Simulation summary

With PBEsol, we obtain for C6Hf2Si3Ti (Cm, #8) (remark: doubtful: it includes the strain energy of another functional's geometry) an alloy formation enthalpy from the R3m parent compounds HfSiC2 and TiSiC2 of -3.228 meV atom⁻¹.